HfZrTa2O8 [Pm], -3% uniaxial strain parallel to [100] / PET-MAD-S 1.6 (machine-learned potential) / E_strain: 3.816 meV per atom / uniaxial normal stress (compression negative): -4.072 GPa
Y3Sc2GaN6 [P3m1] / PET-OMat-S (machine-learned potential) / volume: 12.8 Å³/atom